Computed values

- IrAl (Pm-3m), Mg diffusion via vacancies, on Al's site, paired with a vacancy of Al: r2SCAN Q_Bader(Mg), lowest-energy state 1.64 e, m_Mg, lowest-energy state 0 Bohr magnetons, defect relaxation volume in the ground state -6.0 Å3, shortest Mg-Ir distance in the lowest-energy state 2.62 Å, shortest Mg-Al distance in the lowest-energy state 2.96 Å
- dinickel silicide (Pnma), Mg-for-Si substitution: r2SCAN partial charge on magnesium from Bader analysis 1.59 e, local magnetic moment on Mg 0 Bohr magnetons, relaxation volume ΔV_rel 4.0 Å3, nearest Mg–Ni separation 2.41 Å, nearest Mg–Si separation 3.00 Å